[r²SCAN on r²SCAN+rVV10 geometries] 2H-MoTe2 (P63/mmc) with F on 6.25% of the Te sites (1.6×10²¹ cm⁻³), bulk layered crystal, periodic array of neutral dopants, at the undoped r2SCAN+rVV10 lattice, site symmetry 3m, no spin-orbit coupling (remark: not checked against measurements; another form is close in energy, and other methods may prefer it): doping-induced shift of the lowest majority-spin CBM sublevel = -1.199 eV, spectral weight of the lowest sublevel of the split conduction band edge (majority spin) = 11 %, change in energy on doping of the second-lowest component of the split majority-spin conduction band edge = 0.166 eV, spectral weight of the second-lowest CBM-derived level (majority spin) = 51 %, doping-induced energy shift of the 3rd-lowest sublevel of the split conduction band edge, majority spin = 0.432 eV, third-lowest split CB-edge level spectral weight, majority spin = 13 %
[DFT (PBEsol)] Hf₀.₅Zr₀.₅O₂ in the tetragonal P42/nmc structure with Tm replacing 6.25% of the cations, charge-balanced by vacancies on 1.56% of the O sites, stress-free, Hf₁₅Zr₁₅Tm₂O₆₃ SQS supercell, one configuration (remark: not checked against measurements; 4f levels left out): calculated band gap (counting any defect levels) = 4.10 eV
[RPBE//rev-vdW-DF2] the reaction SiH3N(CH3)2* → SiH2N(CH3)2* + H* on Co/Si-terminated CoSi(100) precovered with 0.6 iPr-dad per nm², 1.56 nm² cell, iPr-dad: 1,4-diisopropyl-1,4-diazabutadiene (remark: the clean surface's cell may differ in width; the top lies below the separated reactants or products): transition-state energy relative to that on the clean surface, both referenced to the gas phase = 0.07 eV
[r²SCAN+rVV10] m-Hf₀.₅Zr₀.₅O₂ (1̄11) slab in vacuum (P21/c, 6 cation layers), Hf and Zr in alternate planes, with 2 H2O taken up on each face, doped with 1 Sr for Hf and 1 O vacancy per 44 Å² cell, dopants in the outermost cation layer at the face with the higher vacuum level before doping (remark: not checked against measurements; sensitive to the arrangement of H; the k-mesh can miss a band edge): IE at the face with the higher vacuum level in the undoped film = 5.79 eV, ionization potential, face with the lower vacuum level before doping = 6.51 eV, electron affinity of the surface that had the higher vacuum level before doping = 1.49 eV, electron affinity at the face with the lower vacuum level before doping = 2.21 eV, calculated band gap (counting any surface states) = 4.30 eV
[RPBE] the Σ9 (114)[1-10] symmetric tilt grain boundary in fcc Cu, pulled along its normal at 0 K with the lateral lattice held, 54-site bicrystal 2.5 Å across at its narrowest with boundaries 12 Å apart, 450 eV cutoff, strain counted from the clean bicrystal's length, tension positive (remark: a lower structure of the boundary may exist; the cell's two boundaries interact; a rearranged structure's, as it has already given way in part): normal stress at 9% strain = 9.2 GPa, normal stress at 12% strain = 11.5 GPa, normal stress at 15% strain = 13.2 GPa, normal stress at 16.5% strain = 13.8 GPa
[r²SCAN+rVV10//rev-vdW-DF2] splitting of an adsorbed O₂ molecule into 2 O adatoms on Cl-precovered Ru(0001), Cl coverage 5.9 nm⁻², 1.02 nm² surface supercell (remark: the same calculation in rev-vdW-DF2 missed its lab check on clean surfaces' barriers): forward barrier Ea,fwd, referenced to the adsorbed reactant = 0.08 eV, activation energy of the reverse reaction from the separately adsorbed products = 3.66 eV
[HSE06+D3(BJ)//r²SCAN+rVV10] Ta_2 cluster on monolayer MoTe₂, putative global minimum, unreacted with the surface (remark: the same calculation in r2SCAN+rVV10 missed its lab check): average binding energy per atom of the supported cluster, free-atom reference (positive = bound) = 3.64 eV
[r2SCAN meta-GGA] monoclinic HfO₂ (space group P2₁/c, #14), (Ba(Hf)–W(Hf)) defect complex, defect charge of 0 (remark: such values missed their lab check): ΔEB(O 1s) w.r.t. perfect bulk (initial-state approx., 1 atom, 1.3 Å from defect center) = 0.69 eV, ΔEB(O 1s) w.r.t. perfect bulk (initial-state approx., 1 atom, 1.5 Å from defect center) = 0.96 eV, ΔEB(O 1s) w.r.t. perfect bulk (initial-state approx., 1 atom, 2.4 Å from defect center) = 1.15 eV, ΔEB(O 1s) w.r.t. perfect bulk (initial-state approx., 1 atom, 2.6 Å from defect center) = 0.05 eV, ΔEB(O 1s) w.r.t. perfect bulk (initial-state approx., 1 atom, 2.9 Å from defect center) = -0.75 eV, ΔEB(O 1s) w.r.t. perfect bulk (initial-state approx., 1 atom, 3.0 Å from defect center) = -0.31 eV
[B3LYP-D4/C-PCM with no outer waters] [Ce(H₂P₂O₇)(H₂O)₇]⁺ in aqueous solution, capped square antiprismatic, doublet, ligand bound by 2 phosphoryl O, protonated at phosphoryl O ×2; ligand, in any protonation state: pyrophosphate: largest harmonic wavenumber = 3842 cm⁻¹
[LAK on r²SCAN geometries] a-Ga-Zn-O (cation ratio Ga:Zn = 5:1), Zn atom (bonded to 5 O; to 4 O without the defect; 2.47 Å from the defect) at interstitial H (charge -1; as a hydroxyl; nearest metals Zn at 2.5 Å, Ga at 2.5 Å, Zn at 2.6 Å, Ga at 2.8 Å and Ga at 3.0 Å) (remark: such values missed their lab check; a learned potential made the glass; metals trap two of the electrons): ⁶⁷Zn quadrupolar coupling constant C_Q = 20.4 MHz
[PBEsol ΔSCF on r²SCAN+rVV10 geometries] fluorinated (001) surface of monoclinic ZrO₂ with a bridging F coverage of 7.5 nm⁻², C atom (in C3H9Si; bonded to 3 H and Si; C-Si 1.86 Å; one of 2 alike) of reacted SiMe3Cl (split into C3H9Si (on O) and Cl (on Zr)), adsorption density 0.93 nm⁻² (remark: its lab check passed, but had no case like this; other products may be lower): C 1s binding energy (referenced to the vacuum level of the adsorbate-free surface, calibrated to one measured line) = 289.21 eV
[r2SCAN meta-GGA] wurtzite BeO (space group P6₃mc, #186), Hᵢ, total magnetization (μB): 0 for q = +1, 1 for q = 0, metastable minimum for q = +1 (remark: one charge is never the lowest (negative U); such values missed their lab check): relaxation energy in charge state +1, from the equilibrium geometry of charge state 0 = 3.70 eV